First-principles data

Crystal & Symmetry & Method & Fe atomic magnetic moment μ(Fe) [μ_B] \\
\hline
V6Mo5Fe & Immm & r²SCAN & 2.17 \\